[vdW-DF3-opt1] RhB (P63/mmc): min. optical phonon freq. at Γ (imag. as negative) = 207.8 cm⁻¹
[DFT (r2SCAN)] Al2CdSeTe3 (P1), [010] axis strained uniaxially by -1.5%: min. optical phonon freq. at Γ (imag. as negative) = 53.74 cm⁻¹, direction-averaged optical dielectric constant = 6.704, mean long-wavelength refractive index = 2.589
[DFT (r2SCAN)] GaB2N2P (I-4m2): min. optical phonon freq. at Γ (imag. as negative) = 215.4 cm⁻¹, lattice thermal conductivity (κxx + κyy + κzz)/3 at 300 K = 31.36 W m⁻¹ K⁻¹, phonon thermal conductivity κph in the plane normal to c at 300 K = 37.32 W m⁻¹ K⁻¹, average κL at 300 K (isotopically pure) = 32.97 W m⁻¹ K⁻¹
[SevenNet-0 (machine-learned potential)] Sn2CdAs2 (R-3m), shear strain of +4.5% between the [11-20] and [1-100] directions: min. optical phonon freq. at Γ (imag. as negative) = 32.42 cm⁻¹
[PET-OMat-S (machine-learned potential)] ZnLa3N3 (P4/mmm): min. optical phonon freq. at Γ (imag. as negative) = 83.28 cm⁻¹
[Stillinger-Weber (force field)] ZnHgTe2 (P3m1), +3% biaxial strain in the (11-20) plane, other dimensions held: min. optical phonon freq. at Γ (imag. as negative) = 30.12 cm⁻¹
[PET-OMat-S (machine-learned potential)] Pt2YCa (P4/mmm), under uniaxial strain of +1.5% in the [001] direction, other dimensions fixed: min. optical phonon freq. at Γ (imag. as negative) = 65.15 cm⁻¹
[DFT (r2SCAN)] SnSi4O9 (C2): min. optical phonon freq. at Γ (imag. as negative) = 70.38 cm⁻¹, direction-averaged optical dielectric constant = 3.308, mean long-wavelength refractive index = 1.819
[DFT (PBEsol)] Ga2AlInS6 (Cm): min. optical phonon freq. at Γ (imag. as negative) = 65.37 cm⁻¹, direction-averaged optical dielectric constant = 7.540, mean long-wavelength refractive index = 2.746
[MACE-MPA-0 (machine-learned potential)] Al4GaInPd4 (C2/m): min. optical phonon freq. at Γ (imag. as negative) = 46.78 cm⁻¹
[MACE-MPA-0 (machine-learned potential)] HfGeAs (P4/nmm): min. optical phonon freq. at Γ (imag. as negative) = 73.12 cm⁻¹
[DFT (PBEsol)] Ti2Hf3Sc (P-62m): min. optical phonon freq. at Γ (imag. as negative) = 100.0 cm⁻¹, phonon-induced electrical resistivity parallel to the basal plane at 300 K = 41.49 μΩ·cm, c-axis resistivity due to electron-phonon scattering at 300 K = 65.43 μΩ·cm, λe-ph = 0.314, electronic mean free path ℓ at 300 K = 4.636 nm